Simulation summary

| Compound | Space group | experimental value | Functional | Formation energy from the elements [eV/atom] |
|---|---|---|---|---|
| ilmenite (iron(II) titanate) | - | formation enthalpy = -1239 kJ/mol, or -2.5688 eV/atom (ilmenite, 298 K) | DFT (r2SCAN) | -2.58 |
| Ir2Cu3 intermetallic | R-3m | - | MACE-MPA-0 (machine-learned potential) | 0.07 |